DFT results

Experimentally, ZrSiO4 (phase not stated) has a formation enthalpy of -2033.4 kJ/mol (298 K). When zirconium silicate [C2/m] is calculated with MACE-MPA-0 (machine-learned potential), the ΔHf is -3.09 eV atom⁻¹.
We ran DFT (r2SCAN) on PbGe [P6_3/mmc] and found that its ΔHf is 0.35 eV atom⁻¹.